With transition-state theory on rev-vdW-DF2//r2SCAN+rVV10, we obtain for the reaction F* + BuSH → SBu* + HF (BuSH = butanethiol) on amorphous Si3N4 with 4.3 F and 4.3 NH per nm² (1.16 nm² cell, gas at 10 Pa) (remark: not checked against measurements; its edge-sharing tetrahedra may be unusually reactive; one patch of a glass that a learned potential made; the slab has a lower form) an Arrhenius activation energy of the gaseous product's desorption step, 250 °C of 0.32 eV and a log10 k in s⁻¹ for the product desorption step at 250 °C of 11.9.